Crystal & Case & Theory & Remark & Result \\
\hline
AlN & Al vacancy, charge 0, spin 3/2, about C3v symmetry, nucleus: N with 4 Al at 1.88 to 1.91 Å, 5.04 Å from the atom with the most spin, mean of 3 alike & DD-PBE0 on HSE06 geometries & - & isotropic ¹⁴N hyperfine coupling a 0.73 MHz; axial ¹⁴N hyperfine coupling b (A∥ = a + 2b) 0.51 MHz; quadrupole coupling eQVzz/h of ¹⁴N 0.09 MHz; net spin on the atom (in its Voronoi cell) 0.025 electrons \\
β-Si$_{3}$N$_{4}$ & H interstitial paired with the H interstitial, charge -1, spin 1/2, about Cs symmetry, nucleus: N with 3 Si at 1.71 to 1.75 Å, 1.75 Å from the atom with the most spin, mean of 2 alike, the lower in isotropic coupling's size of 2 such & PBEsol on HSE06 geometries & this charge is never the stable one & isotropic ¹⁴N hyperfine coupling a 9.65 MHz; axial ¹⁴N hyperfine coupling b (A∥ = a + 2b) 0.99 MHz; quadrupole coupling eQVzz/h of ¹⁴N -2.16 MHz; net spin on the atom (in its Voronoi cell) 0.036 electrons \\
GaN & Cr dopant on a Ga site, charge +1, spin 1, about C3v symmetry, nucleus: N with 1 Cr at 1.88 Å and 3 Ga at 1.99 Å, 1.88 Å from the atom with the most spin, mean of 4 alike & PBEsol on HSE06 geometries & - & isotropic ¹⁴N hyperfine coupling a -3.42 MHz; axial ¹⁴N hyperfine coupling b (A∥ = a + 2b) -0.72 MHz; quadrupole coupling eQVzz/h of ¹⁴N 0.09 MHz; net spin on the atom (in its Voronoi cell) 0.002 electrons \\
sinoite (Si$_{2}$N$_{2}$O) & H interstitial paired with a P dopant on a Si site, charge -1, spin 1/2, about C1 symmetry, nucleus: N with 2 Si at 1.64 to 1.65 Å, 2.76 Å from the atom with the most spin & r²SCAN on HSE06 geometries & this charge is never the stable one; in a test radical the isotropic part was over 25% off the all-electron value & isotropic ¹⁴N hyperfine coupling a 20.9 MHz; axial ¹⁴N hyperfine coupling b (A∥ = a + 2b) 3.12 MHz \\